{"formula": "ordered Cs0.5K0.5NaTe", "sg": "P4mm, No. 99", "xc": "r2SCAN meta-GGA", "total (electronic + ionic) dielectric constant": 8.9}
{"formula": "Ga2Al2BP5", "sg": "R3m, No. 160", "case": "+0.5% biaxial strain in the (10-10) plane", "xc": "r2SCAN meta-GGA", "remark": "doubtful", "total (electronic + ionic) dielectric constant": 10.5}
{"formula": "AuPbCl3", "sg": "Pm", "case": "on the lattice of AgPbCl3", "xc": "r2SCAN meta-GGA", "total (electronic + ionic) dielectric constant": 8.8}
{"formula": "Sr2ZnO3", "sg": "Imm2, No. 44", "xc": "DFT (PBEsol)", "total (electronic + ionic) dielectric constant": 14.0}
{"formula": "BaHSBr", "sg": "P63mc, No. 186", "xc": "r2SCAN meta-GGA", "total (electronic + ionic) dielectric constant": 6.9}
{"formula": "Sr2PtH4", "sg": "I4/mmm, No. 139", "xc": "DFT (PBEsol)", "remark": "doubtful: the k-mesh, or the interpolation on it, may be too coarse", "total (electronic + ionic) dielectric constant": 16.1}
{"formula": "RbZnP", "sg": "P63/mmc", "xc": "DFT (PBEsol)", "remark": "doubtful", "total (electronic + ionic) dielectric constant": 12.2}
{"formula": "ordered K0.5Li0.5InSe2", "sg": "I-4, No. 82", "xc": "DFT (PBEsol)", "total (electronic + ionic) dielectric constant": 10.2}
{"formula": "ordered Mg0.25Cd0.25Zn0.5Se", "sg": "P-42m, No. 111", "xc": "DFT (PBEsol)", "remark": "doubtful", "total (electronic + ionic) dielectric constant": 9.7}
{"formula": "K2SrSnTe4", "sg": "I-42m, No. 121", "case": "+0.75% uniaxial strain along [100]", "xc": "DFT (PBEsol)", "remark": "doubtful", "total (electronic + ionic) dielectric constant": 11.8}
{"formula": "LaLu3N2Se2F2", "sg": "Cm", "case": "+0.5% biaxial strain in the (010) plane", "xc": "DFT (PBEsol)", "total (electronic + ionic) dielectric constant": 15.4}
{"formula": "ordered Ga0.4Al0.6P0.8As0.2", "sg": "Imm2, No. 44", "case": "-2.4% biaxial strain in the (010) plane", "xc": "DFT (PBEsol)", "remark": "doubtful", "total (electronic + ionic) dielectric constant": 11.4}